{"compound": "spinel zinc gallate", "space_group": "#227", "system": "N substituting for O (N_O), 6.25% N", "method": "DFT-PBE", "M_tot per cell [Bohr magnetons]": 0.999, "largest local magnetic moment (spin contribution) [Bohr magnetons]": 0.394}
{"compound": "AgI", "space_group": "I-4m2", "system": "Te substituting for I, under +3% of biaxial strain in the (001) plane, 1 in 16", "method": "hybrid DFT (HSE06)", "remark": "doubtful", "M_tot per cell [Bohr magnetons]": 1}
{"compound": "orthorhombic tantalum pentoxide (Ta2O5)", "space_group": "#59", "system": "Hf substituting for Ta (Hf_Ta), 25% Hf", "method": "DFT-PBEsol", "remark": "doubtful: the moment doesn't fit the electron count, so bands are partly filled on this k-mesh", "M_tot per cell [Bohr magnetons]": 0.514, "largest local magnetic moment (spin contribution) [Bohr magnetons]": 0.168}
{"compound": "cubic ScYF6", "space_group": "#225", "system": "Ti substituting for Y (Ti_Y), 1 in 4", "method": "mBJ", "M_tot per cell [Bohr magnetons]": 1, "largest local magnetic moment (spin contribution) [Bohr magnetons]": 0.919}
{"compound": "Al4P3Sb", "space_group": "Amm2", "system": "neutral Sb-on-Al antisite (next to 2 P and 2 Sb), 32-atom cell", "method": "revPBE+D3(BJ)", "remark": "doubtful", "M_tot per cell [Bohr magnetons]": 0.385, "largest local magnetic moment (spin contribution) [Bohr magnetons]": 0.080}
{"compound": "KYS2", "space_group": "R-3m", "system": "As substituting for S, 7.14% As", "method": "DFT (r2SCAN)", "M_tot per cell [Bohr magnetons]": 0.999, "largest local magnetic moment (spin contribution) [Bohr magnetons]": 0.334}
{"compound": "nitratine (NaNO3)", "space_group": "R-3c", "system": "Si substituting for N, 12.5% Si", "method": "DFT (LDA)", "M_tot per cell [Bohr magnetons]": 0.965, "largest local magnetic moment (spin contribution) [Bohr magnetons]": 0.242}
{"compound": "Bi4Sb2Te9", "system": "Ti substituting for Sb in a sheet, 1 in 4", "method": "DFT (r2SCAN)", "M_tot per cell [Bohr magnetons]": 1, "largest local magnetic moment (spin contribution) [Bohr magnetons]": 0.845}